When Ta at the (11-23)[1-100] symmetric tilt grain boundary in hcp Ru (one solute atom per 0.83 nm²) is calculated with r2SCAN (remark: not checked against measurements; the host has moments that may be an artifact), the free-surface segregation energy from a substitutional site in bulk Ru (negative if bound) (solute at its most stable site on either fracture surface) is -0.54 eV.